Computed values

With r²SCAN, we obtain for BiGaRh2S6 (P21/m) an elastic stiffness C46 of -4.2 GPa.